clean Si$_{0.5}$Ge$_{0.5}$(001)-(2×1) surface, band of the Si-H stretch of SiH bonded to two Ge and Si (one mode per cell) at the reacting site after the step SiH3CH3(g) → SiH2CH3* + H* (at the two atoms of one dimer (bare Si and bare Si)), slab model with a cell area of 2.5 nm²; PBEsol (remark: not checked against measurements; the product may have lower forms); out-of-plane IR intensity per cell 10 km/mol
α-cristobalite SiO2(101) with 4.9 single silanols per nm², band of the bend of OH bonded to Si (mixed with the Si-O stretch of OH bonded to Si; the lower in wavenumber of 2 such; 3 modes per cell) at the reacting site after the step Hf-O-H* + TiCl4 → Hf-O-TiCl3* + HCl (earlier: HfCl4 binds at O-H and loses Cl as HCl, then H2O replaces the grafted group's Cl with OH, releasing HCl (three times)), 1.6 nm² cell; r2SCAN+rVV10 (remark: not checked against measurements; the product may have lower forms); out-of-plane IR intensity per cell 150 km/mol